DFT results

Task: estimate the r2SCAN shifted to the HSE06 gap result for CsUPuO6 (Imma).
Answer: long-wavelength limit of the optical refractive index n$_{∞}$ 2.09, high-frequency relative permittivity 4.35, refractive index at a wavelength of 589 nm 2.20, birefringence Δn at long wavelengths 0.156, birefringence Δn at 589 nm 0.236 and photon energy hν at the 1 per micron onset of direct absorption 2.71 eV

Q: What does r2SCAN + spin-orbit coupling give for Cs2Na3H5 (C2/m)?
A: The E$_{g}$ (r2SCAN+SOC) is 3.62 eV.

Q: What does r2SCAN+U give for AgNi(SO$_{4}$)$_{2}$ (P-1, no. 2)?
A: The Bader partial charge averaged over Ag sites is 1.07 e, the Bader partial charge averaged over Ni sites is 1.50 e, the Bader partial charge averaged over S sites is 4.08 e and the Bader partial charge averaged over O sites is -1.34 e.

Q: What does r2SCAN+rVV10 give for C$_{12}$H$_{18}$N$_{4}$Se$_{2}$ (C2/c, no. 15)?
A: The Bader partial charge averaged over C sites is 0.37 e, the Bader partial charge averaged over H sites is 0.07 e, the Bader partial charge averaged over N sites is -1.32 e and the Bader partial charge averaged over Se sites is -0.23 e.

Task: estimate the DFT (r2SCAN) result for Ba$_{2}$Ru$_{2}$As$_{2}$N (C2/m, no. 12).
Answer: reflectivity for light of wavelength 450 nm 40 %, reflectivity for light of wavelength 550 nm 43 %, reflectivity for light of wavelength 633 nm 43 % and reflectivity for light of wavelength 650 nm 43 %

Task: estimate the DFT (r2SCAN) result for LaPd6Sb4 (P-6m2).
Answer: reflectivity for light of wavelength 450 nm 42 %, reflectivity for light of wavelength 550 nm 45 %, reflectivity for light of wavelength 633 nm 52 % and reflectivity for light of wavelength 650 nm 52 %

Task: estimate the DFT (r2SCAN) result for K$_{2}$Na$_{2}$IO$_{6}$ (C2/m, no. 12).
Answer: conduction-band effective mass 15.00 m_e

Q: What does DFT (r2SCAN) give for FeZnGe (Pmmm)?
A: The orbital-resolved DOS at E$_{F}$ for Fe 3d (eV⁻¹ per Fe atom) is 0.82, the orbital-resolved DOS at E$_{F}$ for Zn 3d (eV⁻¹ per Zn atom) is 0.009, the orbital-resolved DOS at E$_{F}$ for Ge 4s (eV⁻¹ per Ge atom) is 0.003 and the orbital-resolved DOS at E$_{F}$ for Ge 4p (eV⁻¹ per Ge atom) is 0.080.

Task: estimate the DFT (r2SCAN) result for CsHgF$_{6}$ (C2/m, no. 12).
Answer: calculated band gap E$_{g}$ 0.47 eV

Task: estimate the DFT (r2SCAN) result for YRhAl$_{4}$Ge$_{2}$ (R-3m, no. 166).
Answer: bulk modulus B$_{0}$ 97 GPa

Task: estimate the DFT (r2SCAN) result for the Mössbauer hyperfine parameters of 193Ir in HfIr$_{2}$Cu (P4/mmm, no. 123).
Answer: δ(Ir) relative to metallic Ir 0.47 mm/s

Task: estimate the r2SCAN+rVV10 result for C$_{18}$H$_{10}$Br$_{2}$N$_{2}$O$_{4}$ (P2$_{1}$/c, no. 14).
Answer: Br NQCC (absolute value) 590 MHz and frequency of the uppermost Br NQR line 296 MHz